{"compound": "BaGa2Al4 intermetallic", "space_group": "No. 65", "system": "(100) surface, thickness t = 9.0 Å", "method": "GGA-PBEsol", "remark": "doubtful", "N(E) within ~0.2 eV of EF [states/eV per atom]": 0.460}